Simulation summary

## aqueous [TeF(OH)<sub>3</sub>(H<sub>2</sub>O)] complex, distorted square-pyramidal geometry, singlet state
B3LYP-D4/C-PCM with no outer waters results
d(Te–F): 2.085 Å
shortest bond distance r(Te–OH): 1.967 Å
longest Te–OH bond length: 2.044 Å
tellurium–water bond length: 2.750 Å

## pristine Cu(111), RuO4 adsorbed on a full inhibitor layer of ethanol (bound by EtOH → C2H5O* + ½ H2; 4.7 per nm²), less one molecule per cell,, lateral cell area 1.48 nm², under 10 Pa of gas
transition-state theory on optB88-vdW//r2SCAN+rVV10 results
remark: not checked against measurements; the inhibitors move aside, over an unknown barrier; with estimated vibrations
log10(θ) at adsorption-desorption equilibrium for the intact molecule, 250 °C, reactions ignored: 0.0

## Si<sub>28</sub>B<sub>6</sub>P<sub>4</sub>O<sub>75</sub> model of BPSG with three B and two P for every 14 Si, reaction P=O + HF → P(F)-OH of one molecule with one P=O bond, at one 1.45 Å bond picked as typical, with the attacked P bonded to O at 1.45, O at 1.57, O at 1.57 and O at 1.58 Å, and the double bond's O to P at 1.45 Å, the 1st of 2 such
transition-state theory on r2SCAN+rVV10 results
remark: not checked against measurements; the glass is a bond-switching model; may be several orders of magnitude too high; no tunnelling or back reaction
log₁₀ k (k in s⁻¹, from the reactant complex, 25 °C): -4.0
lg r at 25 °C (reaction frequency r per bond in s⁻¹, gas uptake equilibrated at 1 bar): -4.0

## hexagonal lanthanum sesquioxide, C<sub>i</sub> diffusion, path: the lowest for long-range travel within one plane, charge -2
GGA-PBEsol results
remark: not checked against measurements
migration barrier: 2.03 eV